Computed values

formula	functional	remark	result
dissociation of adsorbed HCN into adsorbed CN and H on Ru(0001)	r2SCAN+rVV10//rev-vdW-DF2	the same calculation in rev-vdW-DF2 missed its lab check	intrinsic activation energy of the surface step, from the adsorbed reactant 0.71 eV; TS energy vs. gas-phase reactant -1.60 eV
dissociation of adsorbed CH2CO into adsorbed CHCO and H on Mo(110)	r2SCAN+rVV10//rev-vdW-DF2	the same calculation in rev-vdW-DF2 missed its lab check	intrinsic activation energy of the surface step, from the adsorbed reactant 0.55 eV; TS energy vs. gas-phase reactant -2.52 eV
dissociation of adsorbed RhCl(PF3)2 into adsorbed Rh(PF3)2 and Cl on Rh(111)	rev-vdW-DF2	this method missed its lab check; it probably has a faster way to split	intrinsic activation energy of the surface step, from the adsorbed reactant 0.07 eV; TS energy vs. gas-phase reactant -3.25 eV
the reaction CHCHO* → C2H2* + O* on Ir(111)	optB88-vdW//rev-vdW-DF2	the same calculation in rev-vdW-DF2 missed its lab check	intrinsic activation energy of the surface step, from the adsorbed reactant 1.39 eV
CH2C(CH)N* → CH2CCH* + N* on the Al-terminated θ-CuAl2(001) surface	r2SCAN+rVV10//rev-vdW-DF2	the same calculation in rev-vdW-DF2 missed its lab check; the surface itself rearranges	intrinsic activation energy of the surface step, from the adsorbed reactant 1.49 eV
the reaction SiHCH3* → SiCH3* + H* on Si-terminated C54-TiSi2(111)	optB88-vdW//rev-vdW-DF2	the same calculation in rev-vdW-DF2 missed its lab check	intrinsic activation energy of the surface step, from the adsorbed reactant 0.48 eV
loss of one I atom from adsorbed SiCl2I2 to the surface, forming SiCl2I* and I*, on Si-terminated CoSi2(111)	r2SCAN+rVV10//rev-vdW-DF2	the same calculation in rev-vdW-DF2 missed its lab check	intrinsic activation energy of the surface step, from the adsorbed reactant 0.36 eV; TS energy vs. gas-phase reactant -0.23 eV
dissociation of adsorbed HCHO into adsorbed CH2 and an adsorbed O atom on Si-terminated IrSi(011) (axes b < a < c)	optB88-vdW//rev-vdW-DF2	the same calculation in rev-vdW-DF2 missed its lab check	intrinsic activation energy of the surface step, from the adsorbed reactant 1.14 eV; TS energy vs. gas-phase reactant -0.65 eV
SiCl3F(ads) → SiCl3(ads) + F(ads) on tetragonal MoSi2(110) (Mo/Si termination)	r2SCAN+rVV10//rev-vdW-DF2	the same calculation in rev-vdW-DF2 missed its lab check; only an estimate, as no saddle converged	intrinsic activation energy of the surface step, from the adsorbed reactant 1.04 eV; TS energy vs. gas-phase reactant -0.59 eV